Calculated properties

Formula, Space group, Case, measured, Method, Remark, Computed band gap E_g [eV]
ordered Ta1.5Nb0.5Si, "Cmcm, No. 63", -, -, HSE12s, -, 0.00
Pt3Cu4Sn, C2/m, -, -, DFT (PBEsol), -, 0.00
Nb6GaSn, "Pm-3, No. 200", -, -, N12, -, 0.00
Mg6TiSe8, Fm-3m, -, -, hybrid DFT (HSE06), -, 1.77
MnC18N5H16O4, "P-1, No. 2", "+4.5% uniaxial strain along [001], other dimensions held", -, hybrid DFT (HSE06), -, 2.80
RbLiGeF6, "P312, No. 149", -, -, GW (G₀W₀@PBEsol), -, 10.85
Pb2FeAsO6, "Fm-3m, No. 225", -, -, PBEsol+DMFT, not the ground state, 3.04
YGaH6, "Fm-3m, No. 225", -, -, hybrid DFT (HSE06), -, 2.92
NaAlSiS4, "I-4, No. 82", on the lattice of AgAlSiS4, -, DD-RSH-CAM, -, 5.74
NaLi2LaP2, "P-3m1, No. 164", -, -, hybrid DFT (HSE06), -, 1.22
NbAg3, "P4/nmm, No. 129", -1% uniaxial strain along [001], -, r2SCAN-L, -, 0.00
Hf4O4TeS3, "I4mm, No. 107", I4mm order with 43% unlike pairs, -, rev-vdW-DF2, -, 1.29
NbWSe5, P21/m, +0.8% biaxial strain in the (100) plane, -, PBEsol+DMFT, -, 0.00
Pd3S, "Cmcm, No. 63", +3% uniaxial strain along [100], -, hybrid DFT (HSE06), -, 0.00
C36H30O6, "P-1, No. 2", -, -, DFT (PBEsol), -, 1.24
MnTiF6, P-1, "-3% biaxial strain in the (010) plane, other dimensions held", -, GW (G₀W₀@r2SCAN), -, 4.32
Nb3Al, P4/mmm, +3% shear strain between [110] and [001], "unstrained Nb3Al (Pm-3n): band gap = 0 eV (a metal, no gap)", r2SCAN-L, -, 0.00
Pt5Ni4Cu, "P4/mmm, No. 123", -, -, BEEF-vdW, -, 0.00
Rb2PdSSe, "Imm2, No. 44", -, -, r2SCANh, -, 1.91
NbCu2CoAl2, "Pmma, No. 51", on the lattice of NbRu2CoAl2, -, hybrid DFT (HSE06), -, 0.00
BaCe4Y4, "I4/mmm, No. 139", -, -, hybrid DFT (HSE06), -, 0.00
IrCo2PtAl4, "R-3m, No. 166", -, -, PBEsol+SOC, -, 0.00
Cu2SnTe3, "Cc, No. 9", -3% uniaxial strain along [001], -, DFT (r2SCAN), -, 0.00
iron disilicide, "Cmce, No. 64", -2% biaxial strain in the (010) plane, "unstrained FeSi2 (β, Cmce): band gap = 0.86 eV (quasidirect)", DSH, -, 1.53